Calculated properties

Task: estimate the DFT-r2SCAN result for HV2 (space group P-4m2).
Answer: volume per atom 9.7 Å3/atom

Task: estimate the DFT-r2SCAN result for CaTiO3 (space group R3c).
Answer: high-frequency dielectric constant ε∞ (r2SCAN) 5.22
As measured, CaTiO3 (Pnma) has an electronic permittivity of 6 (from n squared).

Q: What does r2SCAN+rVV10 give for ISbTe (space group P3m1)?
A: The electron density-of-states effective mass is 0.49 m_0, the lightest principal electron mass is 0.38 m_0, the m*e along the heaviest axis is 0.78 m_0, the interband spacing to the next-higher band at the electron band edge is 0.40 eV, the DOS effective mass md* for holes is 1.50 m_0 and the hole effective mass in the lightest direction is 0.55 m_0.

Q: What does DFT-r2SCAN give for Ba6CdNb2O18Sn3 (space group I4mm)?
A: The lightest principal electron mass is 0.42 m_0, the m*e along the heaviest axis is 0.70 m_0, the electron density-of-states effective mass is 0.48 m_0, the interband spacing to the next-higher band at the electron band edge is 0.28 eV, the minimum CB to CB+1 separation ΔE_min around the CBM is 0.18 eV and the absolute CBM offset between spin channels is 0.00 eV.